Calculated properties

Calculations on a (100)-oriented surface of barium cobaltate in Cmcm, orthorhombic (slab thickness = 8.5 Å) with vdW-DF-C09 (remark: doubtful: it includes the strain energy of another functional's geometry) yield a surface energy of 0.9 J/m2.
Calculations on a (100)-oriented surface of Ba₃SiCl₂ in Immm, orthorhombic (slab thickness = 11.7 Å) with r²SCAN yield a surface energy of 0.6 J/m2.
With GGA-PBEsol, we obtain for a (100)-oriented surface of Bi₂ZnCaBa in Cmc2₁, orthorhombic (slab thickness = 9.5 Å) a surface energy of 0.7 J/m2.
Calculations on a (010)-oriented surface of Si₅CGe₄ in Cm, monoclinic (slab thickness = 5.6 Å) with HSE (remark: doubtful: it includes the strain energy of another functional's geometry) yield a surface energy of 1.3 J/m2.
With HSE, we obtain for a (010)-oriented surface of LaK₃F₆ in C2/m, monoclinic (slab thickness = 6.7 Å) a surface energy of 0.2 J/m2.
With MACE-MPA-0 (machine-learned potential), we obtain for a (001)-oriented surface of AlNiRu in Cmcm, orthorhombic (slab thickness = 9.4 Å) a surface energy of 2.1 J/m2.
Calculations on a (010)-oriented surface of InPt₂Ba₂ in C2/c, monoclinic (slab thickness = 12.4 Å) with BEEF-vdW (remark: doubtful: it includes the strain energy of another functional's geometry) yield a surface energy of 0.8 J/m2.
Calculations on a (100)-oriented surface of ordered Ta₀.₁₂₅Nb₀.₈₇₅ in I4/mmm, tetragonal (slab thickness = 6.9 Å) with MACE-MPA-0 (machine-learned potential) yield a surface energy of 2.1 J/m2.